Simulation summary

## Pb₃SSeTe₂Zn in Pm
PBEsol results
heat of formation: -0.38 eV/atom

## Os₃RuSi₂Ti₂ in Pn-3m
PBEsol results
heat of formation: -0.72 eV/atom

## CdLiPSe₄ in I-4
r²SCAN+D3(BJ) results
heat of formation: -0.58 eV/atom

## Nb8Ni3Pt in I4mm
MACE-MPA-0 (machine-learned potential) results
heat of formation: -0.21 eV/atom

## GeS₂Se₂Sn in P222
r²SCAN+D3(BJ) results
heat of formation: -0.36 eV/atom

## Ti2PtNi2 in P4/mbm
PBEsol results
heat of formation: -0.66 eV/atom

## SrAuP in I41md
r²SCAN results
heat of formation: -1.00 eV/atom

## Tc2P3 in C2/m
MACE-MPA-0 (machine-learned potential) results
heat of formation: -0.55 eV/atom